{"formula": "cubic Cu", "sg": "Fm-3m, #225", "case": "interstitial carbon atom paired with a substitutional fluorine atom on the copper site, supercell with 108 lattice sites", "xc": "RPBE on rescaled r2SCAN geometries", "remark": "not checked against measurements; only an order of magnitude, with no vibrational entropy", "base-10 logarithm of the mass-action constant for pair formation at 100 °C (dilute solution, concentrations per host atom)": 2.6, "base-10 logarithm of the mass-action constant for pair formation at 400 °C (dilute solution, concentrations per host atom)": 1.5}